First-principles data

| compound | space group | system | theory | result |
|---|---|---|---|---|
| VW2Si6 | Immm | at 4 GPa | PBEsol | average DOS within approximately ±0.2 eV of the Fermi level 0.297 states/eV per atom |
| Al₆Cu | I4/mmm | under biaxial strain of -2.25% in the (001) plane, other dimensions fixed | r2SCAN | average DOS within approximately ±0.2 eV of the Fermi level 0.336 states/eV per atom; strain energy 11.55 meV/atom; mean biaxial stress (tension positive) -5.710 GPa |
| GaNi₂Ba | P6₃/mmc | - | PBEsol | average DOS within approximately ±0.2 eV of the Fermi level 0.573 states/eV per atom; Voigt–Reuss–Hill shear modulus 26.13 GPa; modulus of elasticity (Hill average) 69.65 GPa; elastic stiffness constant C11 155.2 GPa; elastic stiffness constant C12 70.28 GPa; elastic stiffness constant C13 25.39 GPa |
| GaIn₃As₄ | I4/mmm | - | vdW-DF-C09 | average DOS within approximately ±0.2 eV of the Fermi level 0.558 states/eV per atom |